Calculated properties

* Sb2TeSe2 (space group R-3m): HSE calculated minimum direct energy gap 0.76 eV, calculated E<sub>g</sub> (with SOC) 0.51 eV